| Crystal | Space group | experiment | Functional | Calculated band gap [eV] |
|---|---|---|---|---|
| tetragonal BiAg3Se4 | I-42m | - | HSE06 | 0.00 |
| orthorhombic PtIrFeV | Pmmm | - | r2SCAN | 0.00 |
| orthorhombic SnPtMg | Pnma | - | HSE06 | 0.00 |
| rock-salt YAs | Fm-3m | - | HSE06 | 0.00 |
| HfTi4Os | C2/m | - | r2SCAN | 0.00 |
| hexagonal Sn2Ni3Ca | P6_3/mmc | - | HSE06 | 0.00 |
| rhombohedral In2MgTe4 | R-3m | - | HSE06 | 0.95 |
| RaPu(PO4)2 | C2/c | - | HSE06 | 3.26 |
| orthorhombic Co3La2 | Cmce | - | r2SCAN | 0.00 |
| orthorhombic AuMgCsS2 | Cmme | - | HSE06 | 2.90 |
| Cd2AsCl | Pmma | - | HSE06 | 1.66 |
| monoclinic C26H39Cl2N2O4Y | C2 | - | r2SCAN+rVV10 | 3.03 |
| triclinic TcCu2TlCl8 | P-1 | - | HSE06 | 0.96 |
| triclinic C15H10BrClO3S | P-1 | - | HSE06 | 4.00 |
| trigonal Ag2BaSe2 | P-3m1 | - | HSE06 | 1.61 |
| CsCu2MoBr8 | C2/m | - | HSE06 | 0.48 |
| tetragonal ordered Cd0.5Zn0.5O | I-42d | - | HSE06 | 1.45 |
| monoclinic FeMnF5 | C2/c | - | HSE06 | 2.69 |
| LaTaO4 | Pbca | - | HSE06 | 4.20 |
| monoclinic PdC4N2H6Br2 | P2_1/c | - | r2SCAN+rVV10 | 2.40 |
| rhombohedral Ga2O3 | R3m | Ga2O3 (phase not stated): band gap 4.8 eV (native surface oxide on Ga) | HSE06 | 3.78 |
| tetragonal BiGaPt2Ti2 | I-42d | - | HSE06 | 1.21 |
| triclinic C24H26N4O14 | P-1 | - | HSE06 | 3.63 |
| orthorhombic Au3PtLa4 | Pmm2 | - | r2SCAN | 0.00 |
| triclinic C14H14Sn | P-1 | - | HSE06 | 3.47 |
| monoclinic Co2O5P | C2/c | - | HSE06 | 2.29 |
| monoclinic Zn3AsAt3 | Pm | - | HSE06 | 1.86 |
| hexagonal Laves phase Ir2Mg | - | - | HSE06 | 0.00 |
| V7P4 | C2/m | - | r2SCAN | 0.00 |
| triclinic Cs3Mo6O38P10 | P-1 | - | r2SCAN+U | 0.00 |
| triclinic CuYNa2F8 | P-1 | - | HSE06 | 3.66 |
| Y8Ge5As | I-4 | - | r2SCAN | 0.00 |